A Ga_Zn center (site 1 of 3) in Sn3Zn3Cu6S8Se4 (space group Cm, No. 8) (sublattice concentration 1/6) was studied in hybrid DFT (HSE06), where its substitution energy equals 1.07 eV.